DFT results

* InZn$_{2}$AgTe$_{4}$ in I$\bar{4}$2m, #121: r2SCAN+rVV10 proportion of the equilibrium crystal habit covered by {001} faces 4.1 %
* AuNa$_{2}$As in Cmcm, #63, neutral missing gold atom: r2SCAN+rVV10 vacancy-induced Δμ$_{tot}$ 0.71 Bohr magnetons
* Al$_{2}$CuYb in R$\bar{3}$m, #166: DFT (r2SCAN) total magnetic moment per atom 0.00 μB/atom
* Ac3Pt5 in P-62m: DFT (r2SCAN) total magnetic moment per atom 0.00 μB/atom
* AlNbSc$_{2}$B$_{8}$ in P6/mmm, #191: DFT (r2SCAN) mass density 4.38 g cm⁻³, decomposition energy (negative if stable) 44 meV atom⁻¹, E$_{coh}$ 6.34 eV per atom, total density of states (TDOS) at E$_{F}$ 0.18 per eV per atom
* YCe$_{6}$O$_{12}$ in R$\bar{3}$, #148: hybrid DFT (HSE06) calculated E$_{g}$^dir 0.18 eV
* In$_{2}$TeS$_{2}$ in Cc, #9: r2SCAN+rVV10 stabilisation energy of the self-trapped hole relative to the delocalised hole 0.217 eV, separation between the STH level and the top of the valence band 0.88 eV
* margarosanite (PbCa$_{2}$Si$_{3}$O$_{9}$), (001) slab: r2SCAN+rVV10 electron affinity E$_{ea}$ calculated with a semilocal XC functional 1.79 eV, ionization energy (IE) calculated with a semilocal XC functional 6.67 eV
* Nb$_{3}$N$_{2}$ in C2/m, #12: DFT (r2SCAN) cell volume per atom 12.4 Å³ per atom
* germanium monoxide in P2$_{1}$2$_{1}$2$_{1}$, #19: hybrid DFT (HSE06) calculated E$_{g}$^dir 1.68 eV, mass density 4.67 g cm⁻³, decomposition energy (negative if stable) 177 meV atom⁻¹
* CaFeC$_{2}$O$_{6}$ in P$\bar{1}$, #2: r2SCAN+U modulus of rigidity (G) 35 GPa, modulus of elasticity 94 GPa
* Hg$_{2}$MgTe$_{3}$ in Cc, #9, interstitial nitrogen atom: r2SCAN+rVV10, against HSE06's band edges acceptor transition level relative to the valence band maximum 0.89 eV, ionization energy of the deepest defect level, measured from the nearer band edge 0.16 eV
* BiW$_{7}$P$_{16}$O$_{56}$ in P$\bar{1}$, #2: r2SCAN+U mass density 4.50 g cm⁻³, decomposition energy (negative if stable) 5 meV atom⁻¹
* Ga$_{2}$Fe$_{6}$B in P$\bar{6}$2m, #189: DFT (r2SCAN) site magnetic moment (max.) 2.70 Bohr magnetons, μ$_{0M}$ 1.68 T, Fermi-level spin polarization magnitude 71 %, E(lowest non-FM order) − E(FM) 42 meV per magnetic atom
* epsilon-silver vanadium oxide in C2/m, #12: hybrid DFT (HSE06) calculated E$_{g}$^dir 2.50 eV, mass density 4.74 g cm⁻³, decomposition energy (negative if stable) 25 meV atom⁻¹
* ferroelectric orthorhombic zirconia, chromium-on-zirconium substitution: r2SCAN, against HSE06's band edges donor ionisation energy (E$_{C}$ − E$_{D}$) 3.97 eV, acceptor transition level relative to the valence band maximum 2.08 eV, ionization energy of the deepest defect level, measured from the nearer band edge 2.08 eV
* HfBa$_{2}$O$_{4}$ in I4/mmm, #139: r2SCAN+rVV10 mass density 7.41 g cm⁻³, decomposition energy (negative if stable) -9 meV atom⁻¹, E$_{coh}$ 6.71 eV per atom
* KGaSi2S6 in P1: hybrid DFT (HSE06) calculated E$_{g}$^dir 4.49 eV, calculated energy gap including spin-orbit interaction 4.40 eV, mass density 2.51 g cm⁻³, decomposition energy (negative if stable) 16 meV atom⁻¹
* SrCs$_{4}$H$_{6}$ in R$\bar{3}$c, #167: r2SCAN+U ΔSCF, scaled to measurement estimated lowest 4f→5d absorption energy of Ce³⁺ 2.20 eV
* Mg4ZnSe5 in P21: DFT (r2SCAN) B$_{0}$ 52 GPa
* chalcopyrite BeGeAs$_{2}$: r2SCAN+rVV10 ΔH$_{f}$ -0.24 eV per atom
* pyrochlore Os$_{2}$Bi$_{2}$O$_{7}$, (100) slab: DFT (PBEsol) work function Φ 4.42 eV
* Cu2CdGeSeS3 in Cm, (010) surface: DFT (r2SCAN) surface energy σ 0.60 J m-2
* Zr2FeCo3 in R-3m: DFT (r2SCAN) mass density 8.05 g cm⁻³, decomposition energy (negative if stable) 68 meV atom⁻¹, E$_{coh}$ 5.25 eV per atom, total density of states (TDOS) at E$_{F}$ 0.73 per eV per atom
* CdAg$_{2}$SiSe$_{2}$S$_{2}$ in Pc, #7: hybrid DFT (HSE06) total magnetic moment per atom 0.00 μB/atom
* AlCo$_{2}$Si$_{2}$ in P$\bar{3}$m1, #164, (0001) slab, spin-unpolarized: DFT (r2SCAN) surface energy σ 1.78 J m-2
* AlPt$_{4}$Ge$_{3}$ in Cm, #8: DFT (r2SCAN) ΔH$_{f}$ -0.51 eV per atom
* BeHg$_{3}$Te$_{4}$ in I$\bar{4}$2m, #121: r2SCAN+rVV10 B$_{0}$ 47 GPa
* defect chalcopyrite zinc gallium selenide, neutral missing gallium atom: DFT (r2SCAN) vacancy-induced Δμ$_{tot}$ 1 Bohr magnetons
* La$_{3}$Te$_{4}$ in I$\bar{4}$3d, #220: DFT (r2SCAN) ΔH$_{f}$ -1.86 eV per atom
* Bi$_{3}$O$_{4}$Cl in C2/c, #15: DFT (r2SCAN) ΔH$_{f}$ -1.35 eV per atom
* stannite GaZn$_{2}$CuS$_{4}$: r2SCAN, without spin-orbit coupling, over all directions electron band mass 0.20 mₑ